compound	space group	system	functional	remark	work function [eV]
PtBa	#194	(11$\bar{2}$0) slab, 10.0 Å slab	r²SCAN	-	2.32
Sc$_5$S$_2$	#15	(001) slab, 15.5 Å slab	r²SCAN	-	3.37
CoRuZrHf	#216	(110) slab, 4.5 Å slab	LDA	-	3.71
In$_2$IrBa	#160	(11$\bar{2}$0) slab, 7.0 Å slab	r²SCAN	-	2.62
Au$_3$Ca$_2$Sr	#123	(110) slab, 7.7 Å slab	r²SCAN	-	2.70
PtPd8Sn2	-	(001) film, about 12 Å thick (on the ordered crystal's own axes), with Cu for the outermost Pd	AM05	-	4.12
Y3Sc7	-	(100) film, about 8 Å thick ({110} on the underlying cubic axes)	r²SCAN	-	3.12
ordered ScTa$_{0.5}$Nb$_{0.5}$Ge	-	(001) slab, thickness ≈ 15 Å, Ti substituted for the outermost Sc	HISS	doubtful: the result may owe much to the strain of another method's geometry	3.94
BiAgSr$_2$	#225	(110) slab, 8.4 Å slab	r²SCAN	doubtful	2.95
Au$_3$Ge$_2$	#2	(100) slab, 14.7 Å slab	r²SCAN	-	4.77
SnMnSb$_2$O$_8$	#65	(010) slab, 6.8 Å slab	r²SCAN	not the ground state	5.77
Zr2TiN	P63/mmc	(10-10) surface, 11.0 Å film	HSE	-	3.36
Ni$_2$Pt	#141	(001) slab, 22.0 Å slab	HSE	doubtful	4.69
Mg5Rh4In	P4/mmm	(110) surface, 8.8 Å film	HISS	-	4.21
SnCuPd	#139	(001) slab, 6.8 Å slab	HSEsol	doubtful	4.68
Pt2PdGe4	R-3m	(10-11) surface, 10.2 Å film	GAM	-	4.45